DFT results

Ac₂SeTeH₂ in No. 164 by DFT (PBEsol) => static dielectric constant 14